Calculations on C_i near the interface of nitrided SiO2 with polar-face 4H-SiC (0.6 Å into the amorphous SiO2 from interface 2, the C face, (000-1), of 4H-SiC against nitrided SiO2, bonded to 1 C + 3 Si at charge +2, bonded to 1 C + 2 Si at charge -4) with TASK (remark: one site in one model; one charge is only metastable; includes a wider rearrangement of the stack; its rebonding leaves an atom further out short of a bond; the defect moves or rebonds away from this site; not converged with the cell's size; the same calculation in HSE06 missed its lab check) yield a (-1/-3) charge transition level above the VBM of 4H-SiC of 3.09 eV, a (-2/-3) charge transition level above the VBM of 4H-SiC of 3.13 eV and a (-3/-4) charge transition level above the VBM of 4H-SiC of 3.93 eV.
Calculations on antiparallel bilayer SnS2 sliding from AbC AcB to AbC BaC stacking (under a vertical pressure of 8 GPa, sites lettered from the bottom, anions in capitals) with rev-vdW-DF2 (remark: not checked against measurements) yield a max. interlayer shear stress of 1842 MPa.